DFT results

ordered Na₀.₇₅Li₀.₂₅H (#221)
functional: DFT-LDA
remark: doubtful: it includes the strain energy of another functional's geometry
ΔH_mix relative to NaH (Fm3̄m) and LiH (Fm3̄m): 43.21 meV/atom